r2SCAN + T-matrix and Boltzmann transport run on zinc-blende GaSb (space group No. 216), Zn in an interstitial position, neutral, 1e20 defects/cm³ (remark: this method missed its lab check) finished: lattice thermal conductivity at 200 K = 22.6 W/(m K), lattice thermal conductivity at 400 K = 13.1 W/(m K), lattice thermal conductivity at 600 K = 9.31 W/(m K)
PBE0-D3(BJ)//ωB97X-D3(BJ) run on reaction of Al(CH₃)₃ with PH₃ to form Al(CH₃)₂(PH₂) and CH₄ in the gas phase finished: reaction enthalpy at 298 K = -56.8 kJ/mol
rev-vdW-DF2 run on the reaction Mo((CH3)3CN)2(N(CH3)2)2* → Mo((CH3)3CN)(N(CH3)2)2* + (CH3)3CN* on Mo(321) precovered with 9.0 NH per nm², 1.67 nm² cell (remark: the barrier may be far too high, as the path may not begin at the reactant's lowest pose; the layer rearranges into a higher form than its reference, and a lower one may exist; the search may have missed a lower arrangement of the layer; DFT didn't follow the whole path) finished: Mo-N distance in the transition state (breaking bond) = 2.75 Å, magnitude of the transition state's imaginary frequency (rigid slab) = 236 cm-1, net Bader charge on the adsorbate in the transition state = -0.80 e, zero-point correction to the forward barrier = -0.08 eV
optB88-vdW//rev-vdW-DF2 run on reaction 5 Ni(CH2CHCH2)Cp(g) + 8 AlCl3(g) + 29/2 H2(g) → Ni5Al3(s) + 5 AlCp(g) + 5 C2H2(g) + 5 CH4(g) + 24 HCl(g) (remark: this method missed its lab check, putting depositions too far uphill) finished: electronic reaction energy = 27.79 eV, reaction free energy with each gas at 1 bar (200 °C) = 19.42 eV, reaction free energy with each gas at 1 bar (300 °C) = 17.68 eV, reaction free energy with each gas at 1 bar (400 °C) = 15.98 eV
optB88-vdW//rev-vdW-DF2 run on reaction Cu(Me-amd)* → Cu* + Me-amd* on Al-terminated θ-CuAl2(001) precovered with 6.2 C2H5 per nm², 1.46 nm² cell, Me-amd: N,N'-dimethylacetamidinate (remark: the same calculation in rev-vdW-DF2 missed its lab check on clean surfaces' barriers; the layer has a lower arrangement that the search missed; the barrier may be far too high, as the path may not begin at the reactant's lowest pose; the saddle has no imaginary mode on a rigid slab; the surface itself rearranges; the clean surface was searched harder than the layer) finished: energy of the transition state less that on the clean surface, both relative to the gas = 1.96 eV
DFT (r2SCAN) run on non-crystalline In–Ga–Zn oxide with [In]:[Ga]:[Zn] = 1:4:1, O atom (bonded to 1 Ga and 2 Zn; 2.75 Å from the defect) at an O vacancy with one H 3.1 Å away (charge -1; as H on metal; the missing O was bonded to 3 Ga; the metals nearest to the vacant site are Ga at 1.6 Å, Ga at 2.3 Å, Ga at 2.6 Å, Ga at 3.0 Å and Zn at 3.2 Å) (remark: such values missed their lab check; a learned potential made the glass; it may ionize in a larger cell; metals trap two of the electrons, and in HSE06 such forms are almost never as stable as charge +1; includes a lasting rearrangement of the glass) finished: quadrupole coupling C_Q of ¹⁷O = 4.07 MHz, field-gradient asymmetry η = 0.32
DFT (r2SCAN) run on ordered Hf₀.₅Zr₀.₅O₂ (space group No. 7), substitutional Ag on the Hf site, net spin 1 μB at charge 0 and 0 μB at charge -1 (remark: such energies were too low in their lab check) finished: vertical emission energy if radiative (electron capture at charge 0) = 3.04 eV
r2SCAN+rVV10 run on regular Al-Sn bond near the interface of amorphous Al₂O₃ on SnO(001), 0.7 Å into the SnO from interface 1, total charge +1, reaction: Al-H-Sn → Al-Sn + H on a nearby anion (remark: one path at one site in one model; not checked against measurements) finished: forward barrier = 0.47 eV, reverse barrier = 1.58 eV, reaction energy (final less initial state) = -1.11 eV
r2SCAN on HSE06 geometries run on Si₂N₂O (space group No. 36), substitutional Al on the Si site complexed with substitutional P on the Si site, charge +1, spin 1/2, about C1 symmetry, nucleus: Si with 1 O at 1.61 Å and 3 N at 1.70 to 1.77 Å, 1.77 Å from the atom with the most spin finished: net spin on the atom (in its Voronoi cell) = -0.009 electrons
r2SCAN+rVV10 run on bare GaAs(110) following fluorine adsorption, 5.9 × 10¹⁴ cm⁻² F added, 1.35 nm² cell (remark: a rebuilt layer, which a real surface needn't reach; from a provisional projection) finished: mean F-Ga ICOHP (added F bonded to 2 Ga) = -4.14 eV, mean F-Ga bond order ICOBI (added F bonded to 2 Ga) = 0.40
PBEsol ΔSCF on r2SCAN+rVV10 geometries run on bare NiSi(010), in the setting Pnma, whose b is the shortest axis, surface Ni atom (bonded to 4 Si, and to 2 C of the adsorbate; 0.1 Å above the adsorbate-free surface's top heavy atom) beside intact adsorbed RuCp2, coverage 0.89 per nm² (remark: its lab check passed, but had no case like this; the thin slab distorts; the surface is metastable, as it has a lower form; partly dissociated, with a bond stretched by over 18%; its calibration, in a metal, may not carry over) finished: core-level Ni 2p3/2 binding energy (from the Fermi level, calibrated to one measured line) = 852.96 eV
transition-state theory on HSE06-D3(BJ)//r2SCAN+rVV10 with a ωB97M-V cluster correction run on OH-terminated α-cristobalite SiO₂(101) with 4.9 OH nm⁻² as single silanols, reaction O-GeH3* + NH3 → O-GeH2(NH2)* + H2 (co-reactant's ligand exchange; following O-H* + Ge2H6 → O-GeH3* + GeH4; the grafted Ge is bonded to one O of the surface; GeH3 = germyl), 1.63 nm² cell (remark: r2SCAN+rVV10 missed its lab check on barriers) finished: log10 of the rate of crossing the barrier in s⁻¹ (from the gas at 1 Torr, per free site, 100 °C) = -16.1, log10 of the rate of crossing the barrier in s⁻¹ (from the gas at 1 Torr, per free site, 200 °C) = -12.6, log10 of the rate of crossing the barrier in s⁻¹ (from the gas at 1 Torr, per free site, 300 °C) = -10.3, log10 of the rate of crossing the barrier in s⁻¹ (from the gas at 1 Torr, per free site, 400 °C) = -8.7, log10 of the rate constant of crossing the barrier in s⁻¹ (from the adsorbed state, 100 °C) = -14.1, log10 of the rate constant of crossing the barrier in s⁻¹ (from the adsorbed state, 200 °C) = -8.9
DFT (r2SCAN) run on •N≡Si2Ga dangling bond with an added H, near the interface of Si₃N₄ on polar-face Al₀.₂₅Ga₀.₇₅N, 1.1 Å into the amorphous Si3N4 from interface 1, the metal face, (0001), of Al0.25Ga0.75N against Si3N4 (remark: one site in one model; a lower structure may be missing; the defect moves or rebonds away from this site; not checked against measurements) finished: binding energy (positive if bound) relative to interstitial H 5.7 Å into the amorphous Si3N4 (Fermi level at the CBM of Al0.25Ga0.75N) = -0.52 eV
HSE06 at r2SCAN's lattice run on 4H-SiC, substitutional Sc on the Si site complexed with F in an interstitial position, 4H polytype, charge +1, Cs symmetry, atom: the defect's F, with 1 C and 1 Sc as neighbours finished: single-atom (Einstein) wavenumber (stiffest axis, with all other atoms held) = 799 cm-1
B3LYP-D4/C-PCM run on first intermediate in the aqueous cleavage of the Si-Ge bond of Si(OH)-Ge at a corner of a ten-atom cage cut from silicon and capped with H, as on a (111) face, with Si elsewhere (a cluster model of SiGe) by HF, 3 further explicit waters, etchant at 1 mol/L, associative path; at this point: adduct finished: Si-Ge distance (bond to the leaving group) = 2.624 Å, Si-F distance (new bond) = 1.783 Å, angle between the new bond and the bond to the leaving group = 177 degrees
PBEsol ΔSCF on r2SCAN+rVV10 geometries run on bare Cu(111), surface Cu atom (bonded to H and 9 Cu; level with the adsorbate-free surface's top heavy atom; one of 3 alike) beside reacted SbH3 (split into H2Sb (on Cu) and H (on Cu)), coverage 1.14 per nm² (remark: its lab check passed, but had no case like this; other products may be lower) finished: core-level Cu 2p3/2 binding energy (from the Fermi level, calibrated to one measured line) = 932.71 eV, core-level Cu 2p3/2 binding-energy shift (relative to the substrate's own line) = -0.10 eV